Calculated properties

With rSCAN, we obtain for Al$_{2}$SSe$_{2}$ [#109] (-3.6% [110] uniaxial strain) a calculated smallest direct gap of 3.110 eV. Calculations on Pb$_{2}$Lu$_{2}$O$_{5}$ [#123] (keeping the Ba$_{2}$Lu$_{2}$O$_{5}$ lattice) with SOGGA yield a calculated smallest direct gap of 0.442 eV. With DFT-HSE06, we obtain for YScOS$_{2}$ [#129] a calculated smallest direct gap of 0.638 eV. With vdW-DF-cx, we obtain for GaSeF [C2/m] a calculated smallest direct gap of 2.044 eV. Calculations on V2S5 [Pmmn] with HSE06+D3(BJ) yield a calculated smallest direct gap of 1.446 eV and a hole mass (harmonic mean over directions) of 1.027 m_e. With DFT-r2SCAN, we obtain for Ba3Ge4 [Cmmm] (-0.5% biaxial strain in the (001) plane) (remark: doubtful: the gap is so narrow that the bands may be crossed or inverted) a calculated smallest direct gap of 0.141 eV. With DFT-PBEsol, we obtain for Ca$_{2}$MnSe$_{3}$ [#63] (magnetic moments reversed on every other (001) plane) a calculated smallest direct gap of 1.074 eV. Calculations on ZnSiCl6 [R-3] (on the lattice of CdSiCl6) with DFT (LDA) yield a calculated smallest direct gap of 1.921 eV. Calculations on 2H-copper aluminum dioxide (under uniaxial strain of +2.4% in the [11$\bar{2}$0] direction, other dimensions fixed) with DFT-HSE06 yield a calculated smallest direct gap of 3.996 eV, an energy relative to the unstrained cell of 5.050 meV/atom and a uniaxial stress, positive in tension of 6.803 GPa. With DFT-HSE06, we obtain for MgBeSi$_{2}$As$_{4}$ [#82] (-3% biaxial strain in (001), no Poisson relaxation) a calculated smallest direct gap of 1.716 eV, a hole mass (harmonic mean over directions) of 0.276 m_e, an energy relative to the unstrained cell of 21.50 meV/atom and a mean in-plane stress, positive in tension of -5.751 GPa. Calculations on LaNbS$_{4}$ [#88] (keeping the LaVS$_{4}$ lattice) with PBEsol0 yield a calculated smallest direct gap of 2.796 eV. Calculations on C$_{22}$H$_{10}$Cl$_{4}$N$_{2}$ [#2] (pressure: 1.5 GPa) with GW (G₀W₀@r2SCAN) yield a calculated smallest direct gap of 3.113 eV.